Simulation summary

With LAK on r²SCAN geometries, we obtain for an O atom (bonded to 3 In; 3.65 Å from the defect) at an O vacancy with one H 2.9 Å away (charge -1; as H on metal; the missing O was bonded to 1 In and 2 Ga; the metals nearest to the vacant site are Ga at 1.4 Å, Ga at 1.6 Å, In at 2.2 Å, Ga at 2.8 Å and Ga at 3.5 Å) in amorphous oxide with a metal composition of In:Ga:Zn = 2:3:1 (remark: such values missed their lab check; a learned potential made the glass; metals trap two of the electrons, and in HSE06 such forms are almost never as stable as charge +1) a quadrupole coupling C_Q of ¹⁷O of 5.16 MHz.
Calculations on an O atom (bonded to 2 In, 1 Ga and 1 Zn; 3.26 Å from the defect) at interstitial H (charge -1; as a hydroxyl; nearest metals Ga at 2.5 Å, In at 2.7 Å, In at 2.8 Å, In at 3.2 Å and Ga at 3.2 Å) in amorphous oxide with a metal composition of In:Ga:Zn = 1:4:1 with LAK on r²SCAN geometries (remark: such values missed their lab check; a learned potential made the glass; metals trap two of the electrons, and in HSE06 such forms are almost never as stable as charge +1) yield a quadrupole coupling C_Q of ¹⁷O of -2.95 MHz.
With HSE06 on r²SCAN geometries, we obtain for an O atom (bonded to 1 Ga and 3 Zn; 2.84 Å from the defect) at an O vacancy with one H 3.5 Å away (charge -1; as H on metal; the missing O was bonded to 2 Ga and 1 Zn; the metals nearest to the vacant site are Ga at 1.3 Å, Ga at 1.8 Å, Zn at 2.1 Å, Ga at 3.2 Å and Ga at 3.5 Å) in a-GaZnO (Ga:Zn = 2:1) (remark: such values missed their lab check; a learned potential made the glass; metals trap two of the electrons) a quadrupole coupling C_Q of ¹⁷O of 2.22 MHz.
Calculations on an O atom (bonded to 3 In and 1 Ga; 3.94 Å from the defect) at an O vacancy holding one H (charge -1; as H on metal; the missing O was bonded to 2 In and 1 Ga; nearest metals Ga at 1.6 Å, In at 1.9 Å, In at 2.4 Å, In at 3.1 Å and Ga at 3.1 Å) in a-InGaO (In:Ga = 2:1) with DFT (r2SCAN) (remark: such values missed their lab check; a learned potential made the glass; metals trap two of the electrons, and in HSE06 such forms are almost never as stable as charge +1; the sign means little, as η is near 1) yield a quadrupole coupling C_Q of ¹⁷O of -1.73 MHz and a field-gradient asymmetry η of 0.92.
With LAK on r²SCAN geometries, we obtain for an O atom (bonded to 3 In, 1 Ga and 1 Zn; 2.48 Å from the defect) at an O vacancy with one H 2.3 Å away (charge +1; as H on metal; the missing O was bonded to 1 In, 1 Ga and 2 Zn; the metals nearest to the vacant site are Ga at 2.0 Å, Zn at 2.2 Å, Zn at 2.4 Å, In at 3.0 Å and Ga at 3.1 Å) in amorphous InGaZnO4 (remark: such values missed their lab check; a learned potential made the glass) a quadrupole coupling C_Q of ¹⁷O of 2.20 MHz.
With DFT (r2SCAN), we obtain for an O atom (bonded to 1 In, 1 Ga and 2 Zn at 1.92 to 2.19 Å) in amorphous oxide with a metal composition of In:Ga:Zn = 1:2:1 (sample 5, generated by quenching, no defect introduced) (remark: such values missed their lab check; a learned potential made the glass) a quadrupole coupling C_Q of ¹⁷O of 1.35 MHz and a field-gradient asymmetry η of 0.55.
Calculations on an O atom (bonded to 3 In at 2.08 to 2.33 Å) in amorphous oxide with a metal composition of In:Ga:Zn = 4:1:1 (sample 7, generated by quenching, no defect introduced) with DFT (r2SCAN) (remark: such values missed their lab check; a learned potential made the glass) yield a quadrupole coupling C_Q of ¹⁷O of -2.46 MHz and a field-gradient asymmetry η of 0.58.
With HSE06 on r²SCAN geometries, we obtain for an O atom (bonded to 2 Ga and 1 Zn at 1.82 to 1.93 Å) in a-GaZnO (Ga:Zn = 1:2) (sample 6, generated by quenching, no defect introduced) (remark: such values missed their lab check; a learned potential made the glass) a quadrupole coupling C_Q of ¹⁷O of 5.44 MHz.
With LAK on r²SCAN geometries, we obtain for an O atom (bonded to 2 Ga and 1 Zn; 3.21 Å from the defect) at an O vacancy (charge +2; the missing O was bonded to 2 Ga and 1 Zn; nearest metals Ga at 2.7 Å, Ga at 3.2 Å, Ga at 3.3 Å, Zn at 3.4 Å and Ga at 3.5 Å) in amorphous Ga-Zn oxide (Ga:Zn = 1:1) (remark: such values missed their lab check; a learned potential made the glass; includes a lasting rearrangement of the glass; the sign means little, as η is near 1) a quadrupole coupling C_Q of ¹⁷O of -4.64 MHz.
With DFT (r2SCAN), we obtain for an O atom (bonded to 1 Ga and 2 Zn; 3.22 Å from the defect) at an O vacancy (charge +2; the missing O was bonded to 1 Ga and 3 Zn; nearest metals Zn at 2.1 Å, Zn at 2.3 Å, Ga at 2.9 Å, Zn at 2.9 Å and Zn at 3.4 Å) in amorphous oxide with a metal composition of In:Ga:Zn = 1:1:2 (remark: such values missed their lab check; a learned potential made the glass) a quadrupole coupling C_Q of ¹⁷O of 4.85 MHz and a field-gradient asymmetry η of 0.20.
With DFT (r2SCAN), we obtain for an O atom (bonded to 4 Zn at 1.96 to 2.03 Å) (the highest in coupling of 3 such) in amorphous Ga-Zn oxide (Ga:Zn = 1:5) (defect-free, quenched sample 7) (remark: such values missed their lab check; a learned potential made the glass) a quadrupole coupling C_Q of ¹⁷O of -2.32 MHz and a field-gradient asymmetry η of 0.46.
With HSE06 on r²SCAN geometries, we obtain for an O atom (bonded to 2 In and 1 Ga; to 3 In and 1 Ga without the defect; 2.70 Å from the defect) at an O vacancy holding two H (charge 0; as two H on metals; the missing O was bonded to 3 In; nearest metals In at 1.9 Å, In at 2.1 Å, In at 2.3 Å, In at 3.1 Å and Ga at 3.4 Å) in amorphous oxide with a metal composition of In:Ga:Zn = 2:1:1 (remark: such values missed their lab check; a learned potential made the glass) a quadrupole coupling C_Q of ¹⁷O of 4.01 MHz.
With HSE06 on r²SCAN geometries, we obtain for an O atom (bonded to 1 In, 1 Ga and 1 Zn at 1.85 to 2.11 Å) in amorphous oxide with a metal composition of In:Ga:Zn = 1:3:6 (sample 8, generated by quenching, no defect introduced) (remark: such values missed their lab check; a learned potential made the glass) a quadrupole coupling C_Q of ¹⁷O of 3.38 MHz.
With LAK on r²SCAN geometries, we obtain for an O atom (bonded to 3 Ga; 2.63 Å from the defect) at an O vacancy (charge +2; the missing O was bonded to 3 Ga; nearest metals Ga at 2.1 Å, Ga at 2.1 Å, Ga at 2.2 Å, Ga at 3.1 Å and Ga at 3.1 Å) in non-crystalline Ga₂O₃ (remark: such values missed their lab check; a learned potential made the glass) a quadrupole coupling C_Q of ¹⁷O of 6.44 MHz.
With DFT (r2SCAN), we obtain for an O atom (bonded to 3 In at 2.04 to 2.10 Å) in amorphous oxide with a metal composition of In:Ga:Zn = 3:2:1 (sample 5, generated by quenching, no defect introduced) (remark: such values missed their lab check; a learned potential made the glass) a quadrupole coupling C_Q of ¹⁷O of 5.29 MHz and a field-gradient asymmetry η of 0.64.
With DFT (r2SCAN), we obtain for an O atom (bonded to 3 In at 2.09 to 2.21 Å) (the higher in coupling of 2 such) in amorphous oxide with a metal composition of In:Ga:Zn = 10:1:1 (sample 5, generated by quenching, no defect introduced) (remark: such values missed their lab check; a learned potential made the glass) a quadrupole coupling C_Q of ¹⁷O of 4.73 MHz and a field-gradient asymmetry η of 0.84.
With LAK on r²SCAN geometries, we obtain for an O atom (bonded to 2 In and 2 Ga; to 1 In and 2 Ga without the defect; 3.00 Å from the defect) at an O vacancy with one H 2.1 Å away (charge -1; as H on metal; the missing O was bonded to 2 In and 1 Ga; the metals nearest to the vacant site are Ga at 1.6 Å, In at 2.0 Å, In at 2.2 Å, In at 3.7 Å and Ga at 3.7 Å) in a-InGaO (In:Ga = 1:1) (remark: such values missed their lab check; a learned potential made the glass; it may ionize in a larger cell; metals trap two of the electrons, and in HSE06 such forms are almost never as stable as charge +1) a quadrupole coupling C_Q of ¹⁷O of 3.36 MHz.
Calculations on an O atom (bonded to 1 In and 2 Ga; 3.46 Å from the defect) at interstitial H (charge -1; as a hydroxyl; nearest metals Ga at 2.3 Å, Ga at 2.7 Å, Ga at 2.7 Å, Ga at 2.7 Å and In at 2.8 Å) in amorphous In-Ga oxide (In:Ga = 1:5) with DFT (r2SCAN) (remark: such values missed their lab check; a learned potential made the glass; metals trap two of the electrons, and in HSE06 such forms are almost never as stable as charge +1; includes a lasting rearrangement of the glass) yield a quadrupole coupling C_Q of ¹⁷O of 6.09 MHz and a field-gradient asymmetry η of 0.39.
Calculations on an O atom (bonded to 4 Zn; 3.65 Å from the defect) at interstitial H (charge -1; as H on metal; nearest metals Zn at 1.7 Å, Zn at 1.7 Å, Zn at 1.7 Å, Zn at 3.3 Å and Zn at 3.4 Å) in amorphous In-Zn oxide (In:Zn = 1:5) with LAK on r²SCAN geometries (remark: such values missed their lab check; a learned potential made the glass; usually not the lowest form at this charge) yield a quadrupole coupling C_Q of ¹⁷O of 3.24 MHz.
Calculations on an O atom (bonded to 1 In and 3 Ga; 3.13 Å from the defect) at an O vacancy holding one H (charge +1; as H on metal; the missing O was bonded to 3 Ga; nearest metals Ga at 1.9 Å, Ga at 2.3 Å, Ga at 2.7 Å, Ga at 2.9 Å and Ga at 2.9 Å) in amorphous In-Ga oxide (In:Ga = 1:2) with DFT (r2SCAN) (remark: such values missed their lab check; a learned potential made the glass; the sign means little, as η is near 1) yield a quadrupole coupling C_Q of ¹⁷O of -3.22 MHz and a field-gradient asymmetry η of 0.93.
With HSE06 on r²SCAN geometries, we obtain for an O atom (bonded to 1 In, 1 Ga and 2 Zn at 1.87 to 2.14 Å) (the lower in coupling of 2 such) in amorphous In-Ga-Zn oxide (In:Ga:Zn = 1:1:4) (defect-free, quenched sample 5) (remark: such values missed their lab check; a learned potential made the glass) a quadrupole coupling C_Q of ¹⁷O of -2.64 MHz.
With HSE06 on r²SCAN geometries, we obtain for an O atom (bonded to 1 In, 1 Ga and 1 Zn; 3.52 Å from the defect) at an O vacancy with one H 2.6 Å away (charge -1; as H on metal; the missing O was bonded to 1 Ga and 3 Zn; the metals nearest to the vacant site are Ga at 1.5 Å, Zn at 1.7 Å, Zn at 1.8 Å, Zn at 3.0 Å and Ga at 3.3 Å) in amorphous oxide with a metal composition of In:Ga:Zn = 1:3:2 (remark: such values missed their lab check; a learned potential made the glass; metals trap two of the electrons, and in HSE06 such forms are almost never as stable as charge +1) a quadrupole coupling C_Q of ¹⁷O of 5.18 MHz.
Calculations on an O atom (bonded to 1 In and 3 Zn; 3.80 Å from the defect) at interstitial H (charge +1; as a hydroxyl; nearest metals Zn at 2.4 Å, Zn at 2.5 Å, In at 2.7 Å, In at 2.7 Å and Zn at 3.0 Å) in a-InZnO (In:Zn = 1:2) with LAK on r²SCAN geometries (remark: such values missed their lab check; a learned potential made the glass; the sign means little, as η is near 1) yield a quadrupole coupling C_Q of ¹⁷O of -2.73 MHz.
Calculations on an O atom (bonded to 3 In; 3.05 Å from the defect) at an O vacancy (charge +2; the missing O was bonded to 3 In and 1 Ga; nearest metals In at 2.2 Å, Ga at 2.2 Å, In at 2.3 Å, In at 2.5 Å and In at 3.3 Å) in a-InGaO (In:Ga = 3:1) with HSE06 on r²SCAN geometries (remark: such values missed their lab check; a learned potential made the glass; the structure isn't a minimum in HSE06) yield a quadrupole coupling C_Q of ¹⁷O of 4.47 MHz.